r2SCAN gives Sc$_{2}$CrMoN$_{5}$ [C2/m] a magnetic moment of 0.0 μ_B/atom.
r2SCAN gives PdSiTeO$_{6}$ [P312] a magnetic moment of 0.0 μ_B/atom.
r2SCAN+rVV10 predicts that ZrO(NO$_{3}$)$_{2}$ [Pnma] has a magnetic moment of 0.0 μ_B/atom.
r2SCAN predicts that TiMnH [P4/nmm] has a magnetic moment of 0.0 μ_B/atom.
r2SCAN+rVV10 gives PtOF$_{2}$ [Cmmm] a magnetic moment of 0.0 μ_B/atom.
r2SCAN predicts that MnNi2Ga3 [P-3m1] has a magnetic moment of 0.0 μ_B/atom.
PBEsol predicts that Ni$_{4}$SbAs$_{3}$ [P$\bar{3}$m1] has a magnetic moment of 0.0 μ_B/atom.
r2SCAN+U predicts that Fe2GeO5 [Pbam] has a magnetic moment of 0.0 μ_B/atom.